DFT results

BiO2 (Pmc21) was studied in r²SCAN (remark: without LO-TO splitting), where its highest Γ-point phonon frequency equals 634 cm⁻¹. Within r²SCAN, Zn4MnS5 (No. 156) (at a temperature of 600 K) is found to have a frequency ω at which the normalized cumulative κL reaches 50% of 50 cm⁻¹ and a frequency ω at which the normalized cumulative κL reaches 90% of 110 cm⁻¹. Sr4CuZnW2O12 (No. 83) was studied in HSE06, where its optical dielectric constant equals 4.28, its index of refraction (n) equals 2.07, its optical birefringence equals 0.042, its sub-gap reflectivity R equals 0.121 and its electronic polarizability equals 31.0 Å³ per formula unit. BaWN3 (No. 12) was studied in r2SCAN + SOC (remark: The undoped crystal's own electrons and holes change the coefficient by 10 μV/K or more up to 10¹⁸ per cm³ at 900 K, and the second set's often at heavier doping and lower temperature too. Those values hang on the gap, and on giving electrons and holes the same relaxation time. r2SCAN usually makes a gap too narrow. HSE06 gives these bands a gap of 2.02 eV), where its relaxation-time-normalized electrical conductivity of the undoped crystal at 900 K equals 0.0028 ×10¹⁸ per Ω m s. Cu2Mg(PO4)2 (No. 1) was studied in r2SCAN and HSE06 (remark: signs depend on the cell's orientation), where its piezoelectric coefficient e11 equals -0.01 C m⁻², its piezoelectric coefficient e12 equals 0.33 C m⁻², its piezoelectric coefficient e13 equals 0.45 C m⁻², its piezoelectric coefficient e14 equals 0.00 C m⁻², its piezoelectric coefficient e15 equals 0.04 C m⁻² and its piezoelectric coefficient e16 equals 0.13 C m⁻². Within r²SCAN, Sr2BiAlS5 (No. 36) (remark: signs depend on the cell's orientation) is found to have an electronic EO coefficient r51^el of 0.02 pm/V, an electronic EO coefficient r23^el of -0.68 pm/V, an electronic EO coefficient r33^el of -0.33 pm/V, an electronic EO coefficient r13^el of 0.02 pm/V and an electronic EO coefficient r42^el of -0.72 pm/V. Within r2SCAN and r2SCAN+rVV10, NH4BAsO4F (Cc) (remark: signs depend on the cell's orientation) is found to have an electronic EO coefficient r31^el of -0.49 pm/V, an electronic EO coefficient r42^el of -0.50 pm/V, an electronic EO coefficient r33^el of -0.18 pm/V, an electronic EO coefficient r53^el of -0.48 pm/V, an electronic EO coefficient r21^el of 0.78 pm/V and an electronic EO coefficient r62^el of 0.79 pm/V. Within r²SCAN, eta-Fe5Si3 (remark: has imaginary modes) is found to have a largest imaginary phonon frequency of -164 cm⁻¹ and a max. phonon frequency of 476 cm⁻¹. Within r²SCAN, Li2GeF6 (No. 150) is found to have a maximum Pockels coefficient r_max of 0.15 pm/V, a largest EO figure of merit n³r of 0.43 pm/V and a largest electro-optic n³r normalised to the permittivity along the field of 0.07 pm/V. Electrons in Na2MgGeO4 (Pc) was studied in HSE06 + SOC, where its thermopower at 900 K for a doping level of 1e+18 cm⁻³ equals -524 μV/K, its thermopower at 900 K for a doping level of 1e+19 cm⁻³ equals -327 μV/K and its thermopower at 900 K for a doping level of 1e+20 cm⁻³ equals -147 μV/K. Within r²SCAN, RhPO4 (No. 74) is found to have a mean phonon frequency ⟨ω⟩ for Rh atoms of 258 cm⁻¹, a mean phonon frequency ⟨ω⟩ for P atoms of 621 cm⁻¹ and a mean phonon frequency ⟨ω⟩ for O atoms of 544 cm⁻¹. Negative charge carriers (e⁻) in Ba3(BO3)P (No. 194) was studied in HSE06 + SOC, where its thermopower at 600 K for a doping level of 1e+18 cm⁻³ equals -659 μV/K, its thermopower at 600 K for a doping level of 1e+19 cm⁻³ equals -461 μV/K, its thermopower at 600 K for a doping level of 1e+20 cm⁻³ equals -268 μV/K and its thermopower at 600 K for a doping level of 1e+21 cm⁻³ equals -110 μV/K. BaBPO5 (P3221) (at 300 K) was studied in r²SCAN, where its median free path of the heat carriers equals 13 nm, its median vg of heat-carrying phonons equals 2.9 km s⁻¹ and its κ-weighted median phonon relaxation time equals 5.0 ps. Within r2SCAN+U, Ba4CoRe2O12 (R-3m) (at 300 K) is found to have a third-order force as a percentage of the second-order force for classical thermal displacements of 16, a four-phonon share of heat-carrying phonon scattering in per cent of 7 and a percentage contribution of tunneling to thermal conductivity of 12. spinel MgRh2O4 was studied in r²SCAN, where its frequency of the strongest IR mode equals 514 cm⁻¹, its highest infrared intensity among the vibrational modes equals 3136 km/mol, its total integrated IR intensity equals 4008 km/mol and its maximum polar-mode LO frequency ωLO equals 645 cm⁻¹. Zn3TeSe2 (No. 9) was studied in r2SCAN+rVV10, where its percent a-axis strain at 1% volumetric strain equals 0.33, its axial strain εb (%) at a volume strain of 1% equals 0.34 and its linear strain along c (%) per 1% increase in volume equals 0.33.